With optB88-vdW, we obtain for Ga<sub>5</sub>N<sub>2</sub>PSbAs in Cm an energy of mixing from Ga5N2PAs2 and Ga5N2PSb2 in the Cm structure of -2.478 meV/atom.